Simulation summary

Crystal & Symmetry & Case & Theory & Result \\
\hline
Rh$_{2}$Cu$_{3}$ & R$\bar{3}$m, #166 & - & r²SCAN+SOC & density of states within about 0.2 eV of the Fermi level 0.836 states/eV per atom \\
Mo & - & uniaxially strained by +3% along [001], zero transverse strain & LAK & resistivity times mean free path, ρλ (in the basal plane) 7.247 10⁻¹⁶ Ω m²; resistivity times mean free path, ρλ (along c) 7.279 10⁻¹⁶ Ω m²; energy relative to the unstrained cell 18.47 meV/atom; uniaxial stress, positive in tension 12.27 GPa \\
LiGeP & R3m, #160 & - & HSE06 & theoretical band gap 0.79 eV \\
Cu$_{3}$Ni$_{3}$Sn$_{2}$ & Fmmm, #69 & under biaxial strain of -3% in the (100) plane & HSE06 & volume 13.0 Å³/atom \\
Cd$_{4}$BeTe$_{5}$ & R3m, #160 & +1% [0001] uniaxial strain & PBEsol & lowest optical phonon at the zone centre (negative if imaginary) 21.96 cm⁻¹ \\
V2CGe & C2/m & - & PBEsol & lowest optical phonon at the zone centre (negative if imaginary) 89.47 cm⁻¹ \\
Cs$_{2}$SnCl$_{5}$Br & I4mm, #107 & - & rMGGAC & electron effective mass 0.64 m_e \\
RuZr & R$\bar{3}$m, #166 & - & r2SCAN & elastic Debye temperature 400.9 K \\